{"formula": "h-BN", "sg": "P6_3/mmc, No. 194", "case": "complex of a vacancy on the B sublattice and a N-on-B antisite defect, at the measured lattice, charge +1, spin 1, about C2v symmetry, nucleus: B with 3 N at 1.47 to 1.48 Å, 2.46 Å from the atom with the most spin", "xc": "PBEsol on HSE06 geometries", "isotropic ¹¹B hyperfine coupling a [MHz]": -0.29, "axial ¹¹B hyperfine coupling b (A∥ = a + 2b) [MHz]": 2.01, "quadrupole coupling eQVzz/h of ¹¹B [MHz]": 2.84, "net spin on the atom (in its Voronoi cell) [electrons]": 0.073}
{"formula": "4H-CSi", "case": "complex of Si-site Mg and Si-site B, 4H polytype, charge -2, spin 1/2, on the quasi-cubic site of Si and the quasi-cubic site of Si, about C1 symmetry, nucleus: B with 4 C at 1.67 to 1.78 Å, part of the defect, 1.67 Å from the atom with the most spin", "xc": "r2SCAN on HSE06 geometries", "remark": "in a test radical the isotropic part was over 25% off the all-electron value", "isotropic ¹¹B hyperfine coupling a [MHz]": -23.3, "axial ¹¹B hyperfine coupling b (A∥ = a + 2b) [MHz]": 1.27}